First-principles data

FeCo2NiB2 (Cm, #8) / BLYP / density of states within about 0.2 eV of the Fermi level 1.017 states/eV per atom / spin polarisation near the Fermi level -46.02 % / largest spin moment on one atom 2.014 μB
MnNiCoPd (P4mm, #99) / DFT-PBEsol / Drude plasma energy (along c) 4.896 eV / resistivity times mean free path, ρλ (mean over directions) 8.931 10⁻¹⁶ Ω m² / resistivity times mean free path, ρλ (in the basal plane) 7.583 10⁻¹⁶ Ω m² / resistivity times mean free path, ρλ (along c) 13.85 10⁻¹⁶ Ω m²